Simulation summary

formula & space group & case & method & remark & result \\
\hline
Ba2FeTaO6 & P4/mmm & - & DFT (PBEsol) & not the ground state & DOS within ~0.2 eV of EF 0.235 states/eV per atom; spin polarization P close to the Fermi level -55.94 %; maximum spin magnetic moment on a single atom 3.490 μB \\
Hf3ZrO8 & Amm2 & +2% uniaxial strain along [001] & BLYP & - & V/N 12.1 Å³ per atom \\
AlGaIn2O6 & R3, No. 146 & (0001) biaxial strain, ε∥ = +3%, ε⊥ = 0 & SevenNet-0 (machine-learned potential) & - & energy difference ΔE with respect to the unstrained lattice 25.93 meV per atom; average in-plane stress (σxx + σyy)/2 (tensile > 0) 11.59 GPa \\
Ti2N2O & I4/mmm, No. 139 & - & SevenNet-l3i5 (machine-learned potential) & - & V/N 14.4 Å³ per atom \\
Ni2Cu3 & C2/m & -1.2% biaxial strain in the (001) plane & DFT (PBE) & - & maximum distance from Cu to its first-shell neighbors 2.574 Å; strain along the (001) plane normal 1.319 % \\
Zn5Mg3O8 & P3m1, No. 156 & [1-100] axis strained uniaxially by +3% & DFT (PBE) & - & conduction-band effective mass 0.25 m_0 \\
MgPbF4 & Pmn2_1, No. 31 & - & DFT (PBE) & - & conduction-band effective mass 1.79 m_0 \\
SnCr3N & R-3m, No. 166 & - & MACE-MPA-0 (machine-learned potential) & - & V/N 11.7 Å³ per atom \\